DFT results

## GaS2 [P-1]
r2SCAN+D4 results
lattice thermal conductivity along a at 300 K by the Boltzmann equation in r2SCAN: 11.35 W/(m K)
lattice thermal conductivity along b at 300 K by the Boltzmann equation in r2SCAN: 1.47 W/(m K)
lattice thermal conductivity along c at 300 K by the Boltzmann equation in r2SCAN: 7.38 W/(m K)
share of the heat-carrying phonons' scattering that is by four-phonon collisions at 300 K by the Boltzmann equation in r2SCAN: 15.7 %
free path beyond which half of the heat is carried at 300 K by the Boltzmann equation in r2SCAN: 28.9 nm
mean lattice thermal conductivity with one isotope of each element at 300 K by the Boltzmann equation in r2SCAN: 6.74 W/(m K)

## Na5YO4 [Immm]
r²SCAN results
lattice thermal conductivity along a at 300 K by the Boltzmann equation in r2SCAN: 6.99 W/(m K)
lattice thermal conductivity along b at 300 K by the Boltzmann equation in r2SCAN: 3.53 W/(m K)
lattice thermal conductivity along c at 300 K by the Boltzmann equation in r2SCAN: 3.38 W/(m K)
free path beyond which half of the heat is carried at 300 K by the Boltzmann equation in r2SCAN: 20.6 nm
mean lattice thermal conductivity with one isotope of each element at 300 K by the Boltzmann equation in r2SCAN: 4.63 W/(m K)
share of the heat-carrying phonons' scattering that is by four-phonon collisions in r2SCAN at 300 K: 8.1 %

## AgGaSnSe4 [I-4]
r²SCAN results
lattice thermal conductivity along a at 300 K by the Boltzmann equation in r2SCAN: 2.01 W/(m K)
lattice thermal conductivity along b at 300 K by the Boltzmann equation in r2SCAN: 2.01 W/(m K)
lattice thermal conductivity along c at 300 K by the Boltzmann equation in r2SCAN: 2.25 W/(m K)
free path beyond which half of the heat is carried at 300 K by the Boltzmann equation in r2SCAN: 69.2 nm
mean lattice thermal conductivity with one isotope of each element at 300 K by the Boltzmann equation in r2SCAN: 2.11 W/(m K)
share of the heat-carrying phonons' scattering that is by four-phonon collisions at 300 K by the Boltzmann equation in r2SCAN: 20.4 %

## CaB2C6 [Fmm2]
r2SCAN+rVV10 results
lattice thermal conductivity along a at 300 K by the Boltzmann equation in r2SCAN: 79.88 W/(m K)
lattice thermal conductivity along b at 300 K by the Boltzmann equation in r2SCAN: 11.06 W/(m K)
lattice thermal conductivity along c at 300 K by the Boltzmann equation in r2SCAN: 68.82 W/(m K)
free path beyond which half of the heat is carried at 300 K by the Boltzmann equation in r2SCAN: 32.5 nm
mean lattice thermal conductivity with one isotope of each element at 300 K by the Boltzmann equation in r2SCAN: 59.90 W/(m K)
share of the heat-carrying phonons' scattering that is by four-phonon collisions at 300 K by the Boltzmann equation in r2SCAN: 4.9 %

## PbLa2Te4 [C2/m]
r2SCAN+rVV10 results
lattice thermal conductivity along a at 300 K by the Boltzmann equation in r2SCAN: 0.73 W/(m K)
lattice thermal conductivity along b at 300 K by the Boltzmann equation in r2SCAN: 1.22 W/(m K)
lattice thermal conductivity along c at 300 K by the Boltzmann equation in r2SCAN: 0.80 W/(m K)
free path beyond which half of the heat is carried at 300 K by the Boltzmann equation in r2SCAN: 23.2 nm
mean lattice thermal conductivity with one isotope of each element at 300 K by the Boltzmann equation in r2SCAN: 0.95 W/(m K)
share of the heat-carrying phonons' scattering that is by four-phonon collisions at 300 K by the Boltzmann equation in r2SCAN: 9.1 %

## Ag2InAlO4 [P-3m1]
r²SCAN results
lattice thermal conductivity along a at 300 K by the Boltzmann equation in r2SCAN: 14.15 W/(m K)
lattice thermal conductivity along b at 300 K by the Boltzmann equation in r2SCAN: 14.15 W/(m K)
lattice thermal conductivity along c at 300 K by the Boltzmann equation in r2SCAN: 18.05 W/(m K)
free path beyond which half of the heat is carried at 300 K by the Boltzmann equation in r2SCAN: 39.8 nm
mean lattice thermal conductivity with one isotope of each element at 300 K by the Boltzmann equation in r2SCAN: 15.58 W/(m K)
share of the heat-carrying phonons' scattering that is by four-phonon collisions at 300 K by the Boltzmann equation in r2SCAN: 13.0 %

## ikunolite (Bi4S3) [R-3m]
r2SCAN+rVV10 results
remark: without scattering by electrons; metallic, and in good metals electrons carry most of the heat; the lattice part leaves out scattering by electrons, so may be too high
lattice thermal conductivity along a at 300 K by the Boltzmann equation in r2SCAN: 2.11 W/(m K)
lattice thermal conductivity along b at 300 K by the Boltzmann equation in r2SCAN: 2.11 W/(m K)
lattice thermal conductivity along c at 300 K by the Boltzmann equation in r2SCAN: 0.53 W/(m K)
mean lattice thermal conductivity with one isotope of each element at 300 K by the Boltzmann equation in r2SCAN: 1.58 W/(m K)
lattice thermal conductivity in r2SCAN with dispersion forces at 300 K in the best direction: 2.1 W/(m K)

## HgBeTe2 [I-42d]
r2SCAN+rVV10 results
lattice thermal conductivity along a at 300 K by the Boltzmann equation in r2SCAN: 1.75 W/(m K)
lattice thermal conductivity along b at 300 K by the Boltzmann equation in r2SCAN: 1.75 W/(m K)
lattice thermal conductivity along c at 300 K by the Boltzmann equation in r2SCAN: 1.57 W/(m K)
free path beyond which half of the heat is carried at 300 K by the Boltzmann equation in r2SCAN: 114.1 nm
mean lattice thermal conductivity with one isotope of each element at 300 K by the Boltzmann equation in r2SCAN: 1.70 W/(m K)
share of the heat-carrying phonons' scattering that is by four-phonon collisions at 300 K by the Boltzmann equation in r2SCAN: 24.2 %